DFT results

4H-cadmium iodide was studied in r2SCAN+D4 (remark: doubtful: it includes the strain energy of another functional's geometry), where its heat of formation equals -0.94 eV per atom. In the lab, CdI2 (phase not stated) shows a formation enthalpy of -48.4 kcal/mol (298 K).
Within PET-OMAD-S (machine-learned potential), K5RbS6 (Amm2) is found to have a heat of formation of -0.96 eV per atom.
V2GeO (Cmmm) was studied in PBEsol, where its heat of formation equals -0.84 eV per atom.
Within rev-vdW-DF2, PbSe (Cmcm) is found to have a heat of formation of -0.53 eV per atom. In the lab, PbSe (Fm-3m) shows a formation enthalpy of -24.6 kcal/mol (298 K).
perovskite TiFeO3 was studied in PBEsol (remark: not the ground state), where its heat of formation equals -2.20 eV per atom. In experiments on TiFeO3 (R-3), the formation enthalpy is -295.55 kcal/mol (298 K).
Within PW91, SnPb5Si2 (P3m1) is found to have a heat of formation of 0.30 eV per atom.
TaRuCu2 (P4/mmm) was studied in PET-OMat-S (machine-learned potential), where its heat of formation equals -0.03 eV per atom.
Within PET-OMAD-S (machine-learned potential), WAl3 (I4/mmm) is found to have a heat of formation of -0.12 eV per atom.
Within MACE-MPA-0 (machine-learned potential), Ta2S3Se (P3m1) (remark: doubtful: it includes the strain energy of another functional's geometry) is found to have a heat of formation of -0.98 eV per atom.
CuPt-ordered InGaSb2 (R3m) was studied in PBEsol, where its heat of formation equals -0.08 eV per atom.
Within WC, LiCaTiH6 (F-43m) (remark: doubtful: it includes the strain energy of another functional's geometry) is found to have a heat of formation of -0.19 eV per atom.
TaNbSi2C4 (P3m1) (P3m1-ordered, unlike-pair fraction 30%) was studied in PET-OMat-S (machine-learned potential), where its heat of formation equals 0.07 eV per atom.
Within SCAN, a nanosheet of WSSe (remark: doubtful: it includes the strain energy of another functional's geometry) is found to have a heat of formation of -0.52 eV per atom.
Within r²SCAN, TiWAl4 (Amm2) is found to have a heat of formation of -0.24 eV per atom.
Within PBEsol, Na4HgP2 (R-3m) is found to have a heat of formation of -0.34 eV per atom.
Within revPBE, SnPbSSe (R3m) (remark: doubtful: it includes the strain energy of another functional's geometry) is found to have a heat of formation of -0.50 eV per atom.
Ga3AlN4 (Cm) was studied in PBEsol, where its heat of formation equals -0.83 eV per atom.
Within PET-OMat-S (machine-learned potential), K2ScCuI6 (Fm-3m) is found to have a heat of formation of -1.14 eV per atom.
Sn5S2SeTe2 (I4mm) was studied in MACE-MPA-0 (machine-learned potential), where its heat of formation equals -0.34 eV per atom.
HfSnSe4 (Cmmm) was studied in MACE-MPA-0 (machine-learned potential), where its heat of formation equals -0.67 eV per atom.
Within PET-MAD-S 1.6 (machine-learned potential), InAlNSb (R3m) is found to have a heat of formation of -0.10 eV per atom.
BaK2S2 (P-3m1) was studied in r2SCAN+D3(BJ), where its heat of formation equals -1.76 eV per atom.
PtCo2GaAl2 (Cmmm) was studied in PBE, where its heat of formation equals -0.55 eV per atom.
Within LDA, Ge2Ga2S5 (P-3m1) is found to have a heat of formation of -0.53 eV per atom.
LaBiScAlO6 (P4/n) was studied in PBE (remark: doubtful: it includes the strain energy of another functional's geometry), where its heat of formation equals -2.82 eV per atom.
Within LDA, cubic zirconium dioxide (Fm-3m) (remark: doubtful: it includes the strain energy of another functional's geometry) is found to have a heat of formation of -3.80 eV per atom. Experiment gives ZrO2 (α, P21/c) a formation enthalpy of -1094 kJ/mol, or -3.7799 eV/atom (298 K).
Within PBE+rVV10L, Ta2NbC3 (P-3m1) (remark: doubtful: it includes the strain energy of another functional's geometry) is found to have a heat of formation of -0.65 eV per atom.
Within LDA, A15 Ta3Ge (Pm-3n) is found to have a heat of formation of -0.20 eV per atom.
AgBS2 (I-42d) was studied in PBE, where its heat of formation equals -0.23 eV per atom.
In3GaN4 (P-43m) was studied in PBEsol, where its heat of formation equals -0.15 eV per atom.
Within MACE-MPA-0 (machine-learned potential), MgZnO2 (Cm) (Cm order with 56% unlike pairs) is found to have a heat of formation of -2.17 eV per atom.
Pd2BiSn (P-6m2) was studied in PBE, where its heat of formation equals -0.38 eV per atom.